Computed values

With r²SCAN, we obtain for an In atom (bonded to 6 O; 3.78 Å from the defect) at an O vacancy (charge 0; the missing O was bonded to 1 In, 1 Ga and 2 Zn; nearest metals Zn at 1.5 Å, Ga at 2.0 Å, Zn at 2.3 Å, In at 2.9 Å and Ga at 3.3 Å) in amorphous InGaZnO4 (remark: not checked against measurements; a learned potential made the glass; with the core hole its sign may differ) an initial-state In 1s core-level binding energy shift relative to the In average in the defect-free film of -0.45 eV and a ΔE_B(In 1s, initial state) with respect to the same site in the defect-free cell of 0.02 eV.

Calculations on the formation of IrCl(CO)* and CO* from IrCl(CO)2* on the (111) facet of Ir already carrying 3.9 CO* per nm² (slab area 1.03 × 10⁻¹⁴ cm² per cell) with harmonic transition-state theory on optB88-vdW//rev-vdW-DF2 (remark: the same calculation in rev-vdW-DF2 missed its lab check on clean surfaces' barriers; the barrier may be too high, as the path starts above the reactants' lowest state) yield a log10(k_f/s⁻¹) at 200 °C of 7.8, a log10(k_f/s⁻¹) at 300 °C of 8.7, a log10(k_f/s⁻¹) at 400 °C of 9.3 and a log10 of the backward rate constant in site⁻¹ s⁻¹ at 300 °C and unit coverages of 7.8.

With r2SCAN+rVV10//rev-vdW-DF2, we obtain for the reaction tmm* → CH2C(CH)CH2* + H* on Ru(0001) (tmm: trimethylenemethane) (remark: the same calculation in rev-vdW-DF2 missed its lab check) a reaction barrier measured from the adsorbed reactant of 0.75 eV.

Calculations on V_O–V_Be in alpha-beryllia (charge -2, atom: Be with 3 O at 1.69 to 1.71 Å, 1.5 Å from the defect) with PBEsol ΔSCF on r2SCAN geometries (remark: such values missed their lab check, which had only other elements) yield a change in beryllium 1s binding energy from its perfect-crystal value of -1.88 eV.

Calculations on an isolated neutral Li–Cl atom pair (head-on approach along the lowest potential curve found, at the stated c.m. energy) with scalar-relativistic CCSD(T) (remark: not checked against measurements) yield a classical turning point at 1000 eV of 0.2299 angstrom.

With PBE0-D3(BJ)//ωB97X-D3(BJ), we obtain for dissociative electron ionisation of isolated BH2(SiH3) (products: BH2, SiH3⁺, 2 e⁻) (remark: not checked against measurements) a thermodynamic threshold energy at 0 K of 11.78 eV.

With optB88-vdW//rev-vdW-DF2, we obtain for the dissociation of adsorbed CH2OH into adsorbed CHOH and H on the N/Ti-terminated TiN(100) surface (remark: the same calculation in rev-vdW-DF2 missed its lab check) a reaction barrier measured from the adsorbed reactant of 1.73 eV.

With ωB97M-V//r2SCAN+rVV10, we obtain for the reaction Hf* + CH3CN(g) → Hf(CH3CN)* at a top Hf atom (originally bonded to already come out onto the surface, 6.3 Å from its site, and has 6 F) on fluorinated monoclinic HfO2(-111) surface at a F coverage of 18.3 nm⁻² (reconstructed surface, 1.31 nm² cell) (remark: not checked against measurements; the surface has many rebuilt forms, and lower ones may exist; the surface is metastable, as it has a lower form) a ΔE_uptake of the ligand of -1.32 eV.

With transition-state theory with Eckart tunneling on r2SCAN-D4//ωB97X-D3(BJ), we obtain for the gas-phase reaction H2O + Si(OCH3)(OSiH3)3 → Si(OH)(OSiH3)3 + CH3OH (second reactant: a molecular model of a methoxy group; surface modeled: silica) (remark: not checked against measurements) a log10 k_HPL at 100 °C (k in cm³/molecule/s) of -52.3, a log10 k_HPL at 200 °C (k in cm³/molecule/s) of -44.3, a log10 k_HPL at 300 °C (k in cm³/molecule/s) of -39.0 and a log10 k_HPL at 400 °C (k in cm³/molecule/s) of -35.3.

With ωB97M-V//ωB97X-D3(BJ), we obtain for the gas-phase dissociative electron attachment e⁻ + SiCpH3 → SiCpH2 + H⁻ (remark: not checked against measurements) a thermodynamic threshold energy at 0 K of 3.16 eV.

Calculations on the MoN/o-Hf0.5Zr0.5O2/MoN stack in short circuit ((111)-oriented Pca2_1 film, N-terminated (0001) electrodes) (6 cation planes thick, ordered alloy, NiAs-type MoN strained to fit the film, abrupt single-domain model, polarization counted from cubic fluorite, at the interface that the polarization points toward) with r2SCAN+rVV10 (remark: not checked against measurements; the electrode is strained by up to 5.4%; an electrode reconstructed) yield an areal density of contacts between hafnium in the film and molybdenum in the electrode of 8.8 per nm², a length of the shortest contact between hafnium in the film and molybdenum in the electrode of 3.68 angstrom and a mean contact distance d(Hf_film–Mo_electrode) of 3.76 angstrom.

With GGA-PBEsol, we obtain for Al-doped rutile TiO2 with 2 Al replacing Ti and 1 O vacancy per 16 formula units (single-domain epitaxial (110) film at 0 K, biaxial strain of 0%, fixed cell, most stable of the arrangements tested, Cm phase, ideal rutile frame with a ≤ b) (remark: the same calculation in r2SCAN+rVV10 missed its lab check; functionals disagree on whether it's polar; for one orientation of the dopants; the cell is polar, so this may be a frozen ferroelectric's response; r2SCAN+rVV10 missed a lab check of how strain shifts anatase's soft mode; undoped rutile TiO2 comes out much too soft) an induced out-of-plane polarisation at a field of 1 MV/cm, in the softer sense of 11.67 μC/cm2 and an ESD (1 MV/cm, field normal to film, softer sense) of 5.14 J/cm³.

With PBE0-D3(BJ)/SMD//B3LYP-D4 with no outer waters and a literature proton hydration energy, we obtain for the acid ionization reaction C4H6NO4⁻(aq) ⇌ H⁺(aq) + C4H5NO4²⁻(aq) (ligand, in any protonation state: iminodiacetate) (remark: the same calculation in ωB97M-V/SMD missed its lab check; the method's mean absolute error on like measurements is 3.8 log units) an acid dissociation constant (pKa) at 25 °C of 13.4.

Calculations on TaH3 adsorbed on the Si-terminated TaSi2(10-12) surface with r2SCAN+rVV10//rev-vdW-DF2 (remark: the same calculation in rev-vdW-DF2 missed its lab check; the surface itself rearranges) yield a reaction energy for formation from Ta(s) and H2(g) of -0.72 eV.

Calculations on the decomposition of surface-bound HCO to surface-bound CO and hydrogen adatom on Pt(111) with harmonic transition-state theory on rev-vdW-DF2 (remark: this method missed its lab check on barriers) yield a log10(k_f/s⁻¹) at 200 °C of 10.5, a log10(k_f/s⁻¹) at 300 °C of 10.8, a log10(k_f/s⁻¹) at 400 °C of 11.0 and a log10 of the backward rate constant in site⁻¹ s⁻¹ at 300 °C and unit coverages of 1.5.

With r²SCAN, we obtain for an In atom (neighbours O at 2.04, 2.09, 2.10, 2.14 and 2.56 Å; nearest metal In at 3.30 Å; 5.32 Å from the defect) at an O vacancy (charge +1; the missing O was bonded to 2 In and 2 Zn; nearest metals In at 1.9 Å, Zn at 2.1 Å, In at 2.4 Å, Zn at 2.5 Å and Zn at 3.5 Å) in amorphous In-Ga-Zn-O (In:Ga:Zn = 2:1:3) (remark: not checked against measurements; a learned potential made the glass; this method's Ga and In couplings were 30 to 70% too small in two measured radicals; the isotropic part lacks core polarization; this form is never the stable one in HSE06) an a_iso(¹¹⁵In) of 42.6 MHz, a ¹¹⁵In hyperfine coupling tensor principal component (smallest in magnitude) of 38.7 MHz, an intermediate-magnitude principal value of the ¹¹⁵In hyperfine tensor of 39.4 MHz and a largest-magnitude principal value of the ¹¹⁵In hyperfine tensor of 49.7 MHz.